Relaxed structures from a DFT study of a neutral Al atom on Si's site in clean Si(001)-2×1, strained by +1.5% in its plane

They can include metastable forms and reference structures, such as a clean host or a free molecule. Learned potentials proposed many of the starting structures, and made any amorphous part.

A slab (AlH32Si223, net moment 1 μB), relaxed in r2SCAN+rVV10 with the first 64 atoms held:
256
Lattice="15.6054 0 0 0 15.6054 0 0 0 30" pbc="T T F"
H 1.144 1.951 6
H 2.758 1.951 6
H 5.045 1.951 6
H 6.659 1.951 6
H 8.946 1.951 6
H 10.56 1.951 6
H 12.848 1.951 6
H 14.462 1.951 6
H 1.144 5.852 6
H 2.758 5.852 6
H 5.045 5.852 6
H 6.659 5.852 6
H 8.946 5.852 6
H 10.56 5.852 6
H 12.848 5.852 6
H 14.462 5.852 6
H 1.144 9.753 6
H 2.758 9.753 6
H 5.045 9.753 6
H 6.659 9.753 6
H 8.946 9.753 6
H 10.56 9.753 6
H 12.848 9.753 6
H 14.462 9.753 6
H 1.144 13.655 6
H 2.758 13.655 6
H 5.045 13.655 6
H 6.659 13.655 6
H 8.946 13.655 6
H 10.56 13.655 6
H 12.848 13.655 6
H 14.462 13.655 6
Si 0 1.951 6.955
Si 3.901 1.951 6.955
Si 7.803 1.951 6.955
Si 11.704 1.951 6.955
Si 0 5.852 6.955
Si 3.901 5.852 6.955
Si 7.803 5.852 6.955
Si 11.704 5.852 6.955
Si 0 9.753 6.955
Si 3.901 9.753 6.955
Si 7.803 9.753 6.955
Si 11.704 9.753 6.955
Si 0 13.655 6.955
Si 3.901 13.655 6.955
Si 7.803 13.655 6.955
Si 11.704 13.655 6.955
Si 0 0 8.3
Si 3.901 0 8.3
Si 7.803 0 8.3
Si 11.704 0 8.3
Si 0 3.901 8.3
Si 3.901 3.901 8.3
Si 7.803 3.901 8.3
Si 11.704 3.901 8.3
Si 0 7.803 8.3
Si 3.901 7.803 8.3
Si 7.803 7.803 8.3
Si 11.704 7.803 8.3
Si 0 11.704 8.3
Si 3.901 11.704 8.3
Si 7.803 11.704 8.3
Si 11.704 11.704 8.3
Si 1.951 0 9.639
Si 5.852 0 9.646
Si 9.753 0 9.639
Si 13.655 0 9.642
Si 1.95 3.901 9.64
Si 5.852 3.902 9.647
Si 9.753 3.901 9.639
Si 13.654 3.901 9.646
Si 1.951 7.803 9.64
Si 5.852 7.803 9.647
Si 9.754 7.803 9.639
Si 13.655 7.803 9.646
Si 1.95 11.704 9.64
Si 5.852 11.704 9.647
Si 9.753 11.704 9.639
Si 13.654 11.704 9.646
Si 1.951 1.949 10.98
Si 13.654 1.948 10.988
Si 5.852 1.95 10.992
Si 9.752 1.95 10.979
Si 1.951 5.852 10.981
Si 5.852 5.852 10.994
Si 9.753 5.852 10.98
Si 13.654 5.852 10.992
Si 1.951 9.753 10.981
Si 5.852 9.753 10.994
Si 9.753 9.753 10.98
Si 13.654 9.753 10.992
Si 1.952 13.656 10.981
Si 5.853 13.655 10.992
Si 9.753 13.655 10.979
Si 13.654 13.658 10.988
Si 0.005 1.947 12.326
Si 11.698 1.948 12.325
Si 3.895 1.951 12.331
Si 7.81 1.95 12.33
Si 0.007 5.852 12.329
Si 3.894 5.852 12.331
Si 7.811 5.853 12.331
Si 11.696 5.852 12.329
Si 0.007 9.753 12.329
Si 3.894 9.753 12.331
Si 7.811 9.752 12.331
Si 11.696 9.754 12.329
Si 0.005 13.658 12.326
Si 3.896 13.655 12.331
Si 7.811 13.655 12.33
Si 11.698 13.658 12.325
Si 0.007 0 13.676
Si 3.89 0 13.675
Si 7.81 0 13.676
Si 11.686 0.001 13.673
Si 0.012 3.896 13.666
Si 3.895 3.901 13.675
Si 7.817 3.901 13.674
Si 11.699 3.897 13.667
Si 0.008 7.802 13.675
Si 3.887 7.803 13.676
Si 7.81 7.802 13.677
Si 11.687 7.803 13.673
Si 0.012 11.708 13.666
Si 3.895 11.705 13.675
Si 7.817 11.704 13.674
Si 11.699 11.709 13.667
Si 1.949 0 15.042
Si 5.85 0 14.999
Si 9.748 0 15.047
Si 13.645 0 14.993
Si 1.949 3.896 15.033
Si 5.858 3.906 14.996
Si 9.763 3.896 15.034
Si 13.659 3.902 14.989
Si 1.946 7.803 15.043
Si 5.847 7.803 14.997
Si 9.75 7.803 15.045
Si 13.647 7.803 14.991
Si 1.949 11.709 15.033
Si 5.859 11.7 14.996
Si 9.764 11.709 15.034
Si 13.66 11.704 14.989
Si 5.854 1.954 16.33
Si 13.653 1.953 16.325
Si 5.851 5.853 16.333
Si 13.655 5.851 16.325
Si 5.851 9.752 16.334
Si 13.655 9.754 16.325
Si 5.854 13.651 16.329
Si 13.653 13.652 16.324
Si 1.955 1.951 16.395
Si 9.749 1.953 16.401
Si 1.948 5.841 16.386
Si 9.756 5.84 16.388
Si 1.948 9.765 16.386
Si 9.756 9.765 16.388
Si 1.955 13.654 16.395
Si 9.749 13.653 16.401
Si 15.569 1.95 17.698
Si 3.942 1.955 17.71
Si 7.764 1.957 17.718
Si 11.738 1.955 17.707
Si 3.924 5.857 17.698
Si 7.779 5.858 17.697
Si 11.741 5.853 17.704
Si 15.568 5.855 17.701
Si 3.924 9.748 17.698
Si 7.779 9.748 17.697
Si 11.741 9.752 17.704
Si 15.568 9.751 17.701
Si 3.942 13.65 17.71
Si 7.763 13.649 17.718
Si 11.739 13.65 17.706
Si 15.569 13.656 17.698
Si 3.984 -0.001 19.048
Si 11.785 0 19.041
Si 15.579 0 19.043
Si 15.533 3.9 19.036
Si 3.954 7.802 19.026
Si 7.8 7.803 19.029
Si 15.532 11.705 19.036
Si 7.762 0 19.06
Si 3.937 3.907 19.052
Si 7.71 3.915 19.058
Si 11.734 3.908 19.058
Si 11.798 7.803 19.052
Si 15.577 7.803 19.056
Si 3.936 11.697 19.051
Si 7.71 11.69 19.058
Si 11.734 11.698 19.057
Si 9.794 7.803 20.248
Si 1.984 0 20.27
Si 9.787 0 20.263
Si 1.92 3.903 20.267
Si 9.713 3.903 20.281
Si 1.983 7.802 20.264
Si 1.92 11.702 20.267
Si 9.713 11.704 20.28
Si 5.873 0 20.528
Si 13.686 0 20.496
Si 5.814 3.886 20.536
Si 13.637 3.891 20.497
Si 13.691 7.803 20.499
Si 5.814 11.718 20.535
Si 13.637 11.714 20.497
Al 5.884 7.803 20.555
Si 9.754 1.948 21.588
Si 1.944 1.953 21.579
Si 1.964 5.851 21.587
Si 9.732 5.875 21.598
Si 9.731 9.733 21.595
Si 1.964 9.754 21.587
Si 1.945 13.652 21.579
Si 9.753 13.658 21.589
Si 5.835 1.941 21.911
Si 13.665 1.943 21.891
Si 13.703 5.845 21.879
Si 13.702 9.761 21.879
Si 5.835 13.664 21.911
Si 13.665 13.662 21.891
Si 5.825 5.785 21.965
Si 5.826 9.82 21.964
Si 11.603 1.824 23.11
Si 3.761 1.855 23.133
Si 0.115 2.049 23.118
Si 7.916 2.035 23.125
Si 0.139 5.736 23.127
Si 11.639 5.863 23.081
Si 11.636 9.742 23.079
Si 0.139 9.868 23.126
Si 0.115 13.556 23.117
Si 7.915 13.566 23.126
Si 3.761 13.751 23.133
Si 11.603 13.781 23.111
Si 7.882 5.7 23.152
Si 3.772 5.915 23.166
Si 3.772 9.691 23.165
Si 7.883 9.903 23.15
Si 0.991 0 23.85
Si 10.724 3.85 23.862
Si 2.854 3.889 23.896
Si 0.992 7.802 23.857
Si 8.616 7.801 23.867
Si 2.854 11.717 23.895
Si 10.722 11.755 23.862
Si 8.819 15.603 23.852
Si 10.912 7.802 24.182
Si 3.213 0 24.538
Si 8.509 3.87 24.539
Si 3.211 7.803 24.524
Si 8.507 11.732 24.543
Si 11.05 0 24.552
Si 0.622 3.883 24.561
Si 0.622 11.722 24.559

A slab (AlH32Si223, net moment 1 μB), relaxed in r2SCAN+rVV10 with the first 64 atoms held:
256
Lattice="15.6054 0 0 0 15.6054 0 0 0 30" pbc="T T F"
H 1.144 1.951 6
H 2.758 1.951 6
H 5.045 1.951 6
H 6.659 1.951 6
H 8.946 1.951 6
H 10.56 1.951 6
H 12.848 1.951 6
H 14.462 1.951 6
H 1.144 5.852 6
H 2.758 5.852 6
H 5.045 5.852 6
H 6.659 5.852 6
H 8.946 5.852 6
H 10.56 5.852 6
H 12.848 5.852 6
H 14.462 5.852 6
H 1.144 9.753 6
H 2.758 9.753 6
H 5.045 9.753 6
H 6.659 9.753 6
H 8.946 9.753 6
H 10.56 9.753 6
H 12.848 9.753 6
H 14.462 9.753 6
H 1.144 13.655 6
H 2.758 13.655 6
H 5.045 13.655 6
H 6.659 13.655 6
H 8.946 13.655 6
H 10.56 13.655 6
H 12.848 13.655 6
H 14.462 13.655 6
Si 0 1.951 6.955
Si 3.901 1.951 6.955
Si 7.803 1.951 6.955
Si 11.704 1.951 6.955
Si 0 5.852 6.955
Si 3.901 5.852 6.955
Si 7.803 5.852 6.955
Si 11.704 5.852 6.955
Si 0 9.753 6.955
Si 3.901 9.753 6.955
Si 7.803 9.753 6.955
Si 11.704 9.753 6.955
Si 0 13.655 6.955
Si 3.901 13.655 6.955
Si 7.803 13.655 6.955
Si 11.704 13.655 6.955
Si 0 0 8.3
Si 3.901 0 8.3
Si 7.803 0 8.3
Si 11.704 0 8.3
Si 0 3.901 8.3
Si 3.901 3.901 8.3
Si 7.803 3.901 8.3
Si 11.704 3.901 8.3
Si 0 7.803 8.3
Si 3.901 7.803 8.3
Si 7.803 7.803 8.3
Si 11.704 7.803 8.3
Si 0 11.704 8.3
Si 3.901 11.704 8.3
Si 7.803 11.704 8.3
Si 11.704 11.704 8.3
Si 1.951 0 9.639
Si 5.852 0 9.646
Si 9.753 0 9.639
Si 13.655 0 9.642
Si 1.951 3.901 9.639
Si 5.852 3.902 9.647
Si 9.754 3.901 9.64
Si 13.655 3.901 9.646
Si 1.95 7.803 9.639
Si 5.852 7.803 9.647
Si 9.753 7.803 9.64
Si 13.655 7.803 9.646
Si 1.951 11.704 9.639
Si 5.852 11.704 9.647
Si 9.754 11.704 9.64
Si 13.655 11.704 9.646
Si 9.752 1.95 10.981
Si 13.655 1.947 10.988
Si 1.951 1.95 10.979
Si 5.851 1.95 10.992
Si 1.951 5.852 10.98
Si 5.852 5.852 10.994
Si 9.753 5.852 10.981
Si 13.655 5.852 10.992
Si 1.952 9.753 10.98
Si 5.852 9.753 10.994
Si 9.753 9.754 10.981
Si 13.655 9.753 10.992
Si 1.952 13.655 10.979
Si 5.851 13.655 10.992
Si 9.753 13.656 10.98
Si 13.655 13.658 10.988
Si 0.006 1.947 12.325
Si 11.699 1.947 12.326
Si 3.893 1.951 12.33
Si 7.808 1.95 12.331
Si 0.008 5.851 12.329
Si 3.893 5.853 12.331
Si 7.81 5.852 12.331
Si 11.697 5.853 12.329
Si 0.008 9.753 12.329
Si 3.893 9.753 12.331
Si 7.81 9.753 12.331
Si 11.697 9.753 12.329
Si 0.006 13.657 12.325
Si 3.894 13.655 12.33
Si 7.809 13.654 12.331
Si 11.699 13.659 12.326
Si 0.018 -0.001 13.673
Si 3.894 0 13.676
Si 7.814 0 13.675
Si 11.697 0 13.676
Si 0.005 3.896 13.667
Si 3.887 3.901 13.674
Si 7.808 3.9 13.675
Si 11.692 3.897 13.666
Si 0.018 7.802 13.673
Si 3.894 7.803 13.677
Si 7.816 7.802 13.676
Si 11.696 7.803 13.675
Si 0.005 11.708 13.667
Si 3.887 11.705 13.674
Si 7.809 11.705 13.675
Si 11.692 11.709 13.666
Si 1.956 0 15.047
Si 5.854 0 14.999
Si 9.755 0 15.042
Si 13.664 0 14.993
Si 1.941 3.896 15.034
Si 5.845 3.906 14.997
Si 9.755 3.896 15.033
Si 13.65 3.902 14.989
Si 1.954 7.803 15.045
Si 5.857 7.803 14.998
Si 9.757 7.803 15.043
Si 13.662 7.803 14.991
Si 1.941 11.709 15.034
Si 5.845 11.7 14.997
Si 9.755 11.709 15.033
Si 13.65 11.704 14.989
Si 5.85 1.954 16.33
Si 13.656 1.953 16.324
Si 5.853 5.854 16.334
Si 13.655 5.851 16.325
Si 5.853 9.752 16.334
Si 13.655 9.754 16.324
Si 5.85 13.651 16.33
Si 13.656 13.652 16.325
Si 1.955 1.953 16.401
Si 9.748 1.951 16.395
Si 1.949 5.84 16.388
Si 9.755 5.841 16.386
Si 1.949 9.765 16.388
Si 9.755 9.765 16.386
Si 1.955 13.653 16.401
Si 9.748 13.655 16.395
Si 11.74 1.949 17.697
Si 3.941 1.956 17.719
Si 7.761 1.955 17.711
Si 15.571 1.956 17.705
Si 3.925 5.858 17.698
Si 7.78 5.858 17.698
Si 11.741 5.855 17.7
Si 15.568 5.853 17.704
Si 3.925 9.747 17.698
Si 7.78 9.748 17.698
Si 11.741 9.75 17.7
Si 15.568 9.753 17.703
Si 3.94 13.649 17.719
Si 7.761 13.65 17.711
Si 11.74 13.656 17.697
Si 15.571 13.65 17.706
Si 7.719 0 19.049
Si 11.73 0 19.042
Si 15.524 0 19.04
Si 11.777 3.9 19.035
Si 3.904 7.803 19.03
Si 7.749 7.803 19.027
Si 11.776 11.705 19.035
Si 3.942 0 19.061
Si 3.994 3.915 19.059
Si 7.767 3.908 19.052
Si 15.576 3.908 19.057
Si 11.732 7.803 19.055
Si 15.511 7.803 19.052
Si 3.994 11.69 19.059
Si 7.767 11.698 19.053
Si 15.576 11.698 19.057
Si 1.909 7.803 20.249
Si 1.917 0.001 20.265
Si 9.719 -0.001 20.27
Si 1.991 3.902 20.281
Si 9.784 3.903 20.267
Si 9.721 7.803 20.264
Si 1.991 11.703 20.28
Si 9.784 11.702 20.267
Si 5.831 0 20.529
Si 13.623 -0.001 20.494
Si 5.889 3.887 20.537
Si 13.673 3.892 20.495
Si 13.618 7.803 20.498
Si 5.889 11.718 20.538
Si 13.673 11.714 20.496
Al 5.82 7.803 20.557
Si 1.947 1.949 21.591
Si 9.759 1.953 21.578
Si 1.972 5.873 21.596
Si 9.741 5.851 21.587
Si 1.97 9.733 21.597
Si 9.74 9.754 21.588
Si 1.949 13.658 21.588
Si 9.759 13.652 21.58
Si 5.869 1.942 21.913
Si 13.644 1.943 21.888
Si 13.608 5.845 21.876
Si 13.607 9.761 21.877
Si 5.868 13.664 21.913
Si 13.644 13.662 21.889
Si 5.879 5.786 21.967
Si 5.878 9.819 21.968
Si 0.097 1.826 23.113
Si 7.944 1.855 23.134
Si 3.787 2.037 23.126
Si 11.589 2.048 23.114
Si 11.567 5.736 23.124
Si 0.067 5.867 23.079
Si 0.065 9.741 23.08
Si 11.566 9.869 23.125
Si 3.786 13.567 23.127
Si 11.59 13.556 23.117
Si 7.943 13.749 23.134
Si 0.099 13.78 23.11
Si 3.82 5.703 23.152
Si 7.934 5.913 23.167
Si 7.933 9.69 23.167
Si 3.818 9.906 23.152
Si 10.715 -0.001 23.849
Si 2.88 0 23.851
Si 0.976 3.853 23.864
Si 8.854 3.887 23.896
Si 3.08 7.804 23.865
Si 10.718 7.802 23.856
Si 8.852 11.716 23.897
Si 0.981 11.754 23.86
Si 0.786 7.804 24.191
Si 8.493 -0.001 24.537
Si 3.192 3.873 24.54
Si 8.5 7.801 24.524
Si 3.195 11.733 24.546
Si 0.649 0 24.552
Si 11.088 3.882 24.558
Si 11.084 11.722 24.56

A slab (AlH32Si223, net moment 1 μB), relaxed in r2SCAN+rVV10 with the first 64 atoms held:
256
Lattice="15.6054 0 0 0 15.6054 0 0 0 30" pbc="T T F"
H 1.144 1.951 6
H 2.758 1.951 6
H 5.045 1.951 6
H 6.659 1.951 6
H 8.946 1.951 6
H 10.56 1.951 6
H 12.848 1.951 6
H 14.462 1.951 6
H 1.144 5.852 6
H 2.758 5.852 6
H 5.045 5.852 6
H 6.659 5.852 6
H 8.946 5.852 6
H 10.56 5.852 6
H 12.848 5.852 6
H 14.462 5.852 6
H 1.144 9.753 6
H 2.758 9.753 6
H 5.045 9.753 6
H 6.659 9.753 6
H 8.946 9.753 6
H 10.56 9.753 6
H 12.848 9.753 6
H 14.462 9.753 6
H 1.144 13.655 6
H 2.758 13.655 6
H 5.045 13.655 6
H 6.659 13.655 6
H 8.946 13.655 6
H 10.56 13.655 6
H 12.848 13.655 6
H 14.462 13.655 6
Si 0 1.951 6.955
Si 3.901 1.951 6.955
Si 7.803 1.951 6.955
Si 11.704 1.951 6.955
Si 0 5.852 6.955
Si 3.901 5.852 6.955
Si 7.803 5.852 6.955
Si 11.704 5.852 6.955
Si 0 9.753 6.955
Si 3.901 9.753 6.955
Si 7.803 9.753 6.955
Si 11.704 9.753 6.955
Si 0 13.655 6.955
Si 3.901 13.655 6.955
Si 7.803 13.655 6.955
Si 11.704 13.655 6.955
Si 0 0 8.3
Si 3.901 0 8.3
Si 7.803 0 8.3
Si 11.704 0 8.3
Si 0 3.901 8.3
Si 3.901 3.901 8.3
Si 7.803 3.901 8.3
Si 11.704 3.901 8.3
Si 0 7.803 8.3
Si 3.901 7.803 8.3
Si 7.803 7.803 8.3
Si 11.704 7.803 8.3
Si 0 11.704 8.3
Si 3.901 11.704 8.3
Si 7.803 11.704 8.3
Si 11.704 11.704 8.3
Si 1.952 0 9.639
Si 5.853 0 9.647
Si 9.753 0 9.639
Si 13.653 0 9.647
Si 1.951 3.901 9.639
Si 5.853 3.901 9.646
Si 9.753 3.902 9.639
Si 13.654 3.901 9.646
Si 1.951 7.803 9.637
Si 5.853 7.803 9.645
Si 9.754 7.803 9.638
Si 13.654 7.803 9.645
Si 1.951 11.704 9.639
Si 5.853 11.704 9.646
Si 9.753 11.704 9.639
Si 13.654 11.704 9.646
Si 1.952 1.951 10.979
Si 5.854 1.951 10.994
Si 9.753 1.951 10.98
Si 13.652 1.951 10.993
Si 1.951 5.853 10.977
Si 5.854 5.853 10.992
Si 9.753 5.853 10.978
Si 13.652 5.853 10.992
Si 1.951 9.752 10.977
Si 5.854 9.753 10.992
Si 9.753 9.753 10.978
Si 13.652 9.753 10.992
Si 1.952 13.654 10.979
Si 5.854 13.654 10.994
Si 9.753 13.654 10.98
Si 13.652 13.654 10.993
Si 0.007 1.949 12.326
Si 3.896 1.952 12.329
Si 7.813 1.952 12.333
Si 11.693 1.953 12.333
Si 0.007 5.853 12.325
Si 3.894 5.854 12.325
Si 7.812 5.854 12.33
Si 11.694 5.854 12.33
Si 0.007 9.751 12.325
Si 3.894 9.752 12.325
Si 7.812 9.751 12.33
Si 11.694 9.752 12.33
Si 0.007 13.655 12.326
Si 3.896 13.653 12.329
Si 7.813 13.652 12.333
Si 11.693 13.653 12.333
Si 0.006 0 13.672
Si 3.887 0 13.671
Si 7.812 0 13.675
Si 11.685 0 13.674
Si 0.013 3.902 13.665
Si 3.896 3.907 13.67
Si 7.822 3.906 13.676
Si 11.691 3.906 13.677
Si 0.007 7.802 13.671
Si 3.89 7.803 13.671
Si 7.814 7.802 13.678
Si 11.686 7.803 13.676
Si 0.013 11.703 13.665
Si 3.896 11.699 13.67
Si 7.822 11.699 13.676
Si 11.691 11.7 13.677
Si 1.946 0 15.039
Si 5.848 0 14.991
Si 9.748 0 15.049
Si 13.647 0 14.989
Si 1.953 3.904 15.031
Si 5.86 3.913 14.989
Si 13.659 3.905 14.986
Si 1.948 7.803 15.034
Si 5.85 7.803 14.994
Si 13.649 7.803 14.989
Si 1.953 11.702 15.031
Si 5.86 11.692 14.99
Si 13.66 11.7 14.986
Si 9.756 3.915 15.055
Si 9.75 7.803 15.054
Si 9.756 11.691 15.055
Si 5.848 1.96 16.313
Si 13.65 1.954 16.316
Si 5.866 5.859 16.334
Si 13.652 5.852 16.322
Si 5.867 9.746 16.335
Si 13.652 9.753 16.322
Si 5.848 13.645 16.313
Si 13.65 13.651 16.316
Si 1.947 1.957 16.387
Si 9.75 1.957 16.399
Si 1.952 5.851 16.386
Si 9.755 5.863 16.424
Si 9.755 9.742 16.424
Si 1.952 9.755 16.385
Si 1.947 13.649 16.387
Si 9.75 13.648 16.399
Si 3.936 1.96 17.691
Si 7.753 1.967 17.697
Si 11.742 1.96 17.702
Si 15.563 1.956 17.693
Si 3.94 5.852 17.692
Si 7.767 5.885 17.741
Si 11.754 5.87 17.722
Si 15.57 5.857 17.692
Si 7.768 9.721 17.742
Si 11.755 9.734 17.722
Si 3.94 9.753 17.692
Si 15.571 9.75 17.692
Si 3.936 13.646 17.691
Si 7.753 13.639 17.697
Si 11.742 13.645 17.702
Si 15.563 13.65 17.692
Si 3.961 0 19.016
Si 7.734 0 19.011
Si 11.773 0 19.03
Si 15.566 0 19.026
Si 3.931 3.908 19.043
Si 15.523 3.91 19.033
Si 0 7.803 19.039
Si 3.968 7.803 19.028
Si 3.932 11.698 19.043
Si 15.523 11.697 19.033
Si 7.719 3.919 19.052
Si 11.741 3.913 19.052
Si 11.843 7.802 19.089
Si 7.721 11.687 19.053
Si 11.742 11.692 19.051
Si 7.775 7.802 19.152
Si 1.971 0 20.249
Si 9.743 15.604 20.211
Si 1.914 3.904 20.258
Si 9.723 3.862 20.267
Si 1.994 7.803 20.259
Si 1.915 11.702 20.258
Si 9.725 11.74 20.268
Si 5.85 0.001 20.473
Si 13.681 0.001 20.482
Si 5.818 3.912 20.51
Si 13.632 3.912 20.505
Si 5.832 7.803 20.496
Al 9.86 7.798 20.479
Si 13.744 7.804 20.499
Si 5.819 11.694 20.51
Si 13.633 11.695 20.505
Si 9.741 1.903 21.517
Si 9.743 13.699 21.517
Si 1.939 1.949 21.564
Si 1.95 5.854 21.574
Si 1.951 9.753 21.574
Si 1.94 13.657 21.564
Si 9.77 5.621 21.795
Si 9.771 9.974 21.79
Si 5.812 1.942 21.866
Si 13.661 1.95 21.868
Si 5.81 5.87 21.898
Si 13.688 5.864 21.901
Si 5.812 9.737 21.899
Si 13.688 9.743 21.9
Si 5.813 13.664 21.867
Si 13.662 13.657 21.868
Si 11.567 1.878 23.013
Si 7.89 2.01 23.04
Si 7.892 13.599 23.04
Si 11.568 13.733 23.016
Si 3.761 1.843 23.106
Si 0.112 2.052 23.105
Si 0.136 5.749 23.123
Si 3.761 5.959 23.127
Si 3.762 9.648 23.127
Si 0.136 9.857 23.122
Si 0.113 13.554 23.104
Si 3.761 13.764 23.107
Si 7.833 5.891 23.173
Si 11.696 6.042 23.235
Si 11.696 9.569 23.235
Si 7.836 9.719 23.173
Si 0.991 0 23.833
Si 8.824 0.002 23.792
Si 2.897 3.899 23.843
Si 10.83 3.997 23.779
Si 10.832 11.615 23.783
Si 2.896 11.709 23.843
Si 1.004 7.803 23.858
Si 8.658 7.804 24.225
Si 8.522 3.928 24.28
Si 8.524 11.682 24.279
Si 3.215 0.001 24.53
Si 11.04 0.004 24.453
Si 0.674 3.892 24.526
Si 3.225 7.804 24.549
Si 0.673 11.714 24.525
Si 11.032 7.805 24.668
